First-principles data

formula; space group; system; method; remark; ω_max(Γ) [1/cm]; expt.
In3AlN3Sb; No. 25; -; LDA; without LO-TO splitting; 573; -
Pb6SeTe5; No. 12; -; PET-OMAD-S (machine-learned potential); without LO-TO splitting; 109; -
Nb2TiMo; No. 35; -; GGA-PBEsol; without LO-TO splitting; 222; -
BeCN2; No. 119; +1% strain applied along the [001] axis; GGA-PBEsol; without LO-TO splitting; 2143; -
Ir2PdZn3; Cmmm; -; r²SCAN; without LO-TO splitting; 233; -
In4AlGaN6; No. 6; -1% strain applied along the [100] axis; r²SCAN; without LO-TO splitting; 685; -
Mg3GaN; No. 221; -; GGA-PBEsol; without LO-TO splitting; 497; -
TiAuIn2; P4/mmm; -3.6% uniaxial strain along [001]; PET-OMat-S (machine-learned potential); without LO-TO splitting; 217; -
CaAg2Ge; No. 166; -; HSE; without LO-TO splitting; 185; -
B4N3P; P3m1; -; GGA-PBEsol; without LO-TO splitting; 1121; -
InAl2GaBAs5; No. 8; (001)-plane biaxial strain: +2%; r²SCAN; without LO-TO splitting; 577; -
CsN3 (cesium azide); No. 123; -; GGA-PBEsol; without LO-TO splitting; 2137; CsN3 (I4/mcm): highest zone-centre phonon = 2022 cm⁻¹ (azide antisymmetric stretch (nu3), infrared active)
La3Ag; No. 123; -; PET-OMat-S (machine-learned potential); without LO-TO splitting; 89; -
FeAl; Imma; +3% biaxial strain in the (001) plane; PET-OMat-S (machine-learned potential); without LO-TO splitting; 370; -
CaAl2S4 (calcium thioaluminate); No. 166; sheared by +3% between the [1-100] and [0001] axes; r2SCAN+D3(BJ); without LO-TO splitting; 599; -
MnPtCu2; I4/mmm; +4.5% uniaxial strain along [110]; PET-OMat-S (machine-learned potential); without LO-TO splitting; 227; -
InAlN2; P3m1; +1.5% uniaxial strain along [0001]; GGA-PBEsol; without LO-TO splitting; 692; -
Pt2RhAl; No. 123; -; r²SCAN; without LO-TO splitting; 239; -
W3VN4; No. 156; -; PET-OMat-S (machine-learned potential); without LO-TO splitting; 686; -
Ti2SiC; No. 123; +1% strain applied along the [100] axis; GGA-PBEsol; without LO-TO splitting; 548; -
Sn7Sb; No. 121; using the Sn7Ge cell parameters; LDA; without LO-TO splitting; 153; -
GeBi4Te7; No. 164; (0001)-plane biaxial strain: -3%, cell clamped out of plane; rVV10; without LO-TO splitting; 151; -
Ag2Al; No. 8; -; GGA-PBEsol; without LO-TO splitting; 261; -
PdCu2; No. 12; -1.2% strain applied along the [100] axis; MACE-MPA-0 (machine-learned potential); without LO-TO splitting; 225; -